DFT results

KAu3Sn3 (space group Pmmn), (100) surface, 4.7 Å film | HSE12s (remark: doubtful: it includes the strain energy of another functional's geometry) | γ_surf 0.41 J/m²
ordered In0.5Ga1.5NAs(010) slab (space group Cm), slab thickness = 5.4 Å | PBEsol | γ_surf 0.28 J/m²
TaAuAg(110) slab (space group P4/nmm), slab thickness = 6.0 Å | PET-MAD-S 1.6 (machine-learned potential) | γ_surf 1.72 J/m²
α-PbO2-type stannic oxide(110) slab, slab thickness = 3.7 Å | BEEF-vdW (remark: doubtful: it includes the strain energy of another functional's geometry) | γ_surf 1.23 J/m²